Computed values

Within r2SCANh, La2NTeF (space group No. 67) is found to have a calculated band gap of 2.9 eV. Within PBE0, KIF4 (space group No. 12) is found to have a calculated band gap of 4.9 eV. Within G0W0 with spin-orbit coupling, Lu2Te5O13 (space group No. 2) is found to have a calculated band gap of 4.8 eV. Within DFT-PBE, K2NaGaF6 (space group No. 225) is found to have a calculated band gap of 6.0 eV. Within DFT-r2SCAN, Ni8Zn3Ga3Sn2 (space group No. 221) (no spin) is found to have a calculated band gap of 0.0 eV. Within DFT-HSE06, orthorhombic GeS is found to have a calculated band gap of 1.7 eV. When GeS (Pnma) is measured, the band gap is 1.77 eV (B16). Within DFT-r2SCAN, KMnBr4 (space group No. 2) is found to have a calculated band gap of 0.9 eV. Within vdW-DF-cx, cubic perovskite KCaF3 is found to have a calculated band gap of 6.5 eV. Measurements on KCaF3 (Pnma) find a band gap of 10.86 eV.